Computed values

When an adlayer of MoCp on Mo(111) (1.2 nm² surface supercell) is calculated with RPBE//rev-vdW-DF2 (remark: not checked against measurements; a forced packing, past saturation), the E_form per adsorbate (mean, 4.2 nm⁻², reference states Mo(s), CH4(g), H2(g)) is 6.22 eV and the E_form per adsorbate (mean, 5.8 nm⁻², reference states Mo(s), CH4(g), H2(g)) is 7.23 eV. We ran HSE06 on r2SCAN geometries on a Ga atom (bonded to 4 O; 3.41 Å from the defect) at interstitial H (charge +1; as a hydroxyl; nearest metals Ga at 2.4 Å, Zn at 2.5 Å, Ga at 2.7 Å, Ga at 3.4 Å and Zn at 3.5 Å) in low-density a-InGaZnO4 (ρ = 5.24 g/cm³) (remark: such values missed their lab check; a learned potential made the glass) and found that its gallium-71 quadrupolar coupling C_Q is 15.7 MHz. When ZnEt2 adsorbed on amorphous Si3N4 with 4.3 NH2 and 4.3 NH per nm² (coverage 0.43 per nm², intact) is calculated with r2SCAN+rVV10 (remark: one small patch, and a learned potential made the glass; the surface is metastable, as it has a lower form), the surface distortion energy is 0.25 eV, the deformation energy of the adsorbate is 0.43 eV, the interaction energy of the deformed adsorbate and surface is -1.75 eV and the nonlocal dispersion contribution to the adsorption energy is -0.40 eV. We ran HISS on a threefold-coordinated Si with two C and one N neighbours and an unpaired dangling bond, near the nitrided SiO2/4H-SiC(11-20) interface (0.6 Å into the 4H-SiC from interface 1, total charge 0, reaction: Si-F + H2O → Si-OH + HF) (remark: one path at one site in one model; an end point may not be fully relaxed; more than one step, with one saddle converged; not checked against measurements) and found that its transition-state energy ETS referenced to the isolated neutral passivated dangling bond and H2O(g) is 1.73 eV.